monoclinic InGaAl4N2As4 (C2/m, no. 12) by r2SCAN -> average nearest-neighbor distance at the 6-coordinate N site 2.216 Å
monoclinic Ti6C5N (C2/m, no. 12) by r2SCAN -> average nearest-neighbor distance at the 6-coordinate N site 2.157 Å